Computed values

r²SCAN+rVV10 predicts that tetragonal Sn(100) on cubic ZrRh3(111) has a work of separation of 2.93 J/m², a shortest distance across of 2.57 Å and a contact potential of -0.377 eV.
r²SCAN+rVV10 gives mullite-type Bi2Al4O9(010) on tetragonal ZnF2(100) a work of separation of 0.585 J/m², a shortest distance across of 2.01 Å and an interface dipole of -2.34 eV.
a dielectric-dependent hybrid+SOC predicts that β-Al0.5Ga1.5O3/β-Al1.5Ga0.5O3 on β-Al0.5Ga1.5O3(−201) has an electron barrier from the first layer into the second of 0.887 eV, a calculated first layer's gap of 5.55 eV and a calculated second layer's gap of 6.79 eV.
r²SCAN+rVV10 with HSE06 band edges predicts that the rhombohedral RbHoS2(11-20)/cubic SrTiO3(100) interface (remark: 4f levels left out) has a valence offset (film less substrate) of 1.56 eV and a conduction offset (film less substrate) of 1.38 eV.